Relaxed structures from a DFT study of the reaction Ni(CH2CHCH2)2* + H* → Ni(CH2CHCH2)* + CH3CHCH2* on Al/Ni-terminated NiAl(110) precovered with 10.7 H per nm²

They can include metastable forms and reference structures, such as a clean host or a free molecule. Learned potentials proposed many of the starting structures, and made any amorphous part.

A slab (Al32H10Ni32), relaxed in rev-vdW-DF2 with the first 32 atoms held:
74
Lattice="9.9787 0 0 -3.3262 9.408 0 0 0 25" pbc="T T F"
Ni 0 0 6
Al 2.495 0 6
Ni 4.989 0 6
Al 7.484 0 6
Al -0.832 2.352 6
Ni 1.663 2.352 6
Al 4.158 2.352 6
Ni 6.652 2.352 6
Ni -1.663 4.704 6
Al 0.832 4.704 6
Ni 3.326 4.704 6
Al 5.821 4.704 6
Al -2.495 7.056 6
Ni 0 7.056 6
Al 2.495 7.056 6
Ni 4.989 7.056 6
Al 0.832 1.176 8.037
Ni 3.326 1.176 8.037
Al 5.821 1.176 8.037
Ni 8.316 1.176 8.037
Ni 0 3.528 8.037
Al 2.495 3.528 8.037
Ni 4.989 3.528 8.037
Al 7.484 3.528 8.037
Al -0.832 5.88 8.037
Ni 1.663 5.88 8.037
Al 4.158 5.88 8.037
Ni 6.653 5.88 8.037
Ni -1.663 8.232 8.037
Al 0.832 8.232 8.037
Ni 3.326 8.232 8.037
Al 5.821 8.232 8.037
Ni 1.631 2.339 10.031
Al 9.133 2.353 10.023
Ni -1.656 4.737 10.046
Al 0.83 4.711 10.029
Al 5.809 4.699 10.007
Ni 0.026 0.009 10.107
Al 2.545 0.02 10.073
Al 4.145 2.304 10.061
Ni 6.626 2.332 10.058
Ni 3.337 4.673 10.08
Al 2.508 7.031 10.096
Al -2.496 7.077 10.096
Ni 0.032 7.073 10.101
Ni 4.981 7.05 10.118
Ni 1.717 9.385 10.09
Al 4.202 9.407 10.104
Al 2.48 3.469 12.036
Ni 5.005 3.511 11.996
Ni -0.045 3.564 11.991
Al 7.478 3.566 12.039
Ni 6.572 5.795 12.008
Al 0.859 1.183 12.103
Al 5.918 1.159 12.121
Ni 8.382 1.32 12.142
Ni 1.612 5.708 12.14
Al -0.923 5.927 12.148
Al 4.083 5.863 12.145
Al 0.922 8.166 12.141
Ni -1.569 8.3 12.06
Ni 3.381 8.238 12.153
Al 5.891 8.213 12.187
Ni 3.333 1.213 12.329
H 4.628 2.117 13.031
H -0.446 2.238 13.004
H 0.44 4.845 13.005
H 5.514 4.846 12.981
H -0.392 9.111 13.067
H 7.307 1.453 13.306
H 2.278 1.982 13.266
H 2.685 5.607 13.323
H 4.403 7.822 13.284
H 2.355 8.671 13.272
